{"compound": "Ba2BiInSe5", "space_group": "Pnma, no. 62", "method": "r²SCAN+rVV10", "net magnetization [μB/atom]": 0.00}
{"compound": "CaPb2Bi2", "space_group": "R-3m, no. 166", "method": "PBEsol", "shear modulus [GPa]": 17, "modulus of elasticity [GPa]": 44}
{"compound": "AgGa6Br6Cl5", "space_group": "P1, no. 1", "method": "evGW0 from r²SCAN", "evGW0 direct band gap [eV]": 3.93}
{"compound": "Mg3Mn2O6", "space_group": "C2/m, no. 12", "method": "r²SCAN+U", "volume [Å³ per atom]": 10.3}